Simulation summary

crystal & symmetry & case & functional & result \\
\hline
Sc$_2$In$_2$N & #166 & - & rVV10 & density of states within about 0.2 eV of the Fermi level 0.592 states/eV per atom \\
LaYGa$_2$Al$_2$ & #164 & - & HSEsol & density of states within about 0.2 eV of the Fermi level 0.446 states/eV per atom \\
ordered HfSe$_{1.5}$Te$_{0.5}$ & #8 & under 4 GPa & rVV10 & density of states within about 0.2 eV of the Fermi level 0.141 states/eV per atom \\
ScTaAl$_4$ & #216 & - & HSE & density of states within about 0.2 eV of the Fermi level 0.157 states/eV per atom; shear modulus (Hill average) 102.9 GPa; Young's modulus (Hill average) 242.6 GPa; elastic constant C11 274.5 GPa; elastic constant C12 51.71 GPa; elastic constant C44 97.56 GPa \\